| compound | system | method | remark | bond length N-H [Å] | bond length N-C [Å] | bond length N-Si (to the surface) [Å] | hydrogen-bond length from H to its acceptor (donated to N) [Å] | height above the adsorbate-free surface's top heavy atom [Å] |
|---|---|---|---|---|---|---|---|---|
| amorphous Si<sub>3</sub>N<sub>4</sub> (NH<sub>2</sub>: 4.3 nm⁻², NH: 4.3 nm⁻²) | N atom (bonded to H and 2 C, and to Si of the surface; donating an H bond to N) of intact adsorbed HNMe2, coverage = 0.86/nm2 | r2SCAN+rVV10 | one small patch, and a learned potential made the glass; the surface is metastable, as it has a lower form | 1.03 | 1.47 | 2.12 | 1.99 | 0.0 |